Computed values

LaPtZn$_{2}$Ge in Imm2, no. 44 by r²SCAN -> lightness (L*) 74, a* (CIELAB colour) 2, CIELAB b* (+ yellow, − blue) 3, CIELAB chroma C* 4
SrZrO$_{2}$S in P4mm, no. 99 by r²SCAN -> CBM effective mass 0.55 mₑ